Simulation summary

- SnPtSe4 (P-3m1), N substituting for Se (next to 3 Pt), 1 in 16: PET-MAD-S 1.6 (machine-learned potential) (remark: doubtful: it includes the strain energy of another functional's geometry) energy of substitution 3.87 eV
- fcc Sc, Ta_Sc defect, 1-in-27 replacement: r²SCAN+SOC energy of substitution 0.40 eV
- AuBe5-type ZrNi5 (F-43m), Mo substituting for Zr, 1 in 4: r²SCAN (remark: doubtful: it includes the strain energy of another functional's geometry) energy of substitution 2.03 eV
- trigonal Al1 As6 Ga5 (P3m1), Zn_Ga defect (site 2 of 5), 1-in-15 replacement: PBEsol energy of substitution 0.68 eV
- rutile-type ZrO2 (P42/mnm), Bi_Zr defect, 1-in-8 replacement: PET-OMat-S (machine-learned potential) energy of substitution 7.77 eV
- orthorhombic Al5 As6 Ga1 (Pmm2), Sn_As defect (site 2 of 4), 1-in-12 replacement: r²SCAN (remark: doubtful: it includes the strain energy of another functional's geometry) energy of substitution 2.37 eV
- tetragonal Al4 Cu1 Ti1 (P4/nmm), Zr_Ti defect, 1-in-4 replacement: PBE energy of substitution -0.17 eV
- monoclinic Se3 Te1 Ti1 Zr1 (Pm), Hf_Ti defect, 1-in-4 replacement: r²SCAN+D3(BJ) energy of substitution -0.77 eV
- hexagonal Li6 Pb2 Pt1 (P-62m), Sb_Pb defect, 1-in-6 replacement: MACE-MPA-0 (machine-learned potential) energy of substitution -0.81 eV
- triclinic Ga1 In1 Se1 Te1 (P1), Bi_Te defect (site 1 of 2), 1-in-8 replacement: MACE-MPA-0+D3(BJ) (machine-learned potential) energy of substitution 0.95 eV
- trigonal B2 In1 N3 (P3m1), Ge_In defect (site 2 of 2), 1-in-8 replacement: LDA (remark: doubtful: it includes the strain energy of another functional's geometry) energy of substitution -2.21 eV
- NbC (I4/mmm), B substituting for C, under +1.6% of biaxial strain in the (001) plane, 1 in 16: PET-OMAD-S (machine-learned potential) energy of substitution -0.05 eV
- trigonal C1 Ge1 Si4 (P3m1), Bi_Ge defect, 1-in-4 replacement: SCAN (remark: doubtful: it includes the strain energy of another functional's geometry) energy of substitution 2.69 eV
- hexagonal Be1 F2 (P6222), Sb_Be defect, 1-in-9 replacement: PBE (remark: doubtful: it includes the strain energy of another functional's geometry) energy of substitution 5.40 eV
- rhombohedral Al1 In1 O3 (R32), Sn_In defect, 1-in-8 replacement: MS2 (remark: doubtful: it includes the strain energy of another functional's geometry) energy of substitution 1.32 eV
- rhombohedral ordered Zr0.4Ti0.6N (R-3m), Sn_Ti defect (site 1 of 2), 1-in-12 replacement: r²SCAN+D3(BJ) energy of substitution 6.65 eV
- cubic Ir1 Mo3 (Pm-3n), Co_Ir defect, 1-in-8 replacement: rSCAN (remark: doubtful: it includes the strain energy of another functional's geometry) energy of substitution 0.70 eV
- orthorhombic Al4 Ta1 Ti1 (Amm2), Nb_Ta defect, 1-in-6 replacement: PET-MAD-S 1.6 (machine-learned potential) energy of substitution -0.32 eV
- TaNb2N3 (R32), B substituting for N, under -1% of biaxial strain in the (0001) plane, 1 in 12: PET-OMat-S (machine-learned potential) energy of substitution 2.73 eV
- cubic GaP, Si_P defect, 1-in-16 replacement: PBE energy of substitution 1.71 eV
- rhombohedral Ge3 N8 Si2 Zr1 (R-3m), Se_N defect (next to 1 Si), 1-in-16 replacement: rev-vdW-DF2 (remark: doubtful: it includes the strain energy of another functional's geometry) energy of substitution 3.72 eV
- trigonal C1 Ge1 Si2 (P3m1), As_C defect (site 1 of 2), 1-in-8 replacement: PBEsol energy of substitution -0.40 eV
- orthorhombic C2 Hf1 Nb1 (Pmmm), Y_Hf defect, in-plane biaxial strain of +0.8%, (100) orientation (pseudocubic {110}), 1-in-8 substitution: LDA (remark: doubtful: it includes the strain energy of another functional's geometry) energy of substitution 1.67 eV
- cubic Al1 Cu1 Ru1 (F-43m), Cd_Al defect, 1-in-8 replacement: MACE-MPA-0 (machine-learned potential) energy of substitution 1.38 eV
- Ag2O (P42/nnm), Pt substituting for Ag, under -0.8% of biaxial strain in the (001) plane, 1 in 16: PBEsol energy of substitution 0.76 eV
- V2MoO8, Sn substituting for V (site 2 of 2) in a sheet, 1 in 6: PBE energy of substitution 5.65 eV
- WC-type NbN (P-6m2), O substituting for N, under +1.5% of biaxial strain in the (0001) plane, 1 in 18: PBE energy of substitution -1.08 eV
- tetragonal ordered Hf0.5Zr0.5N (P4/mmm), W_Hf defect, 1-in-8 replacement: SevenNet-l3i5 (machine-learned potential) energy of substitution 4.36 eV
- cubic Sb3 Ti4 (I-43d), Sn_Sb defect, 1-in-12 replacement: PET-OMat-S (machine-learned potential) energy of substitution 0.34 eV
- BeGeAs2 (R3m), Ga substituting for Ge, 1 in 7: LDA (remark: doubtful: it includes the strain energy of another functional's geometry) energy of substitution -0.30 eV
- monoclinic Hf3 Se5 Te3 Zr1 (Pm), Cl_Se defect (site 2 of 5), 1-in-10 replacement: PBE (remark: doubtful: it includes the strain energy of another functional's geometry) energy of substitution -0.40 eV
- orthorhombic Mo1 Nb2 S8 W1 (Pmm2), Ta_Mo defect, 1-in-4 replacement: r²SCAN+rVV10 (remark: doubtful: it includes the strain energy of another functional's geometry) energy of substitution -0.69 eV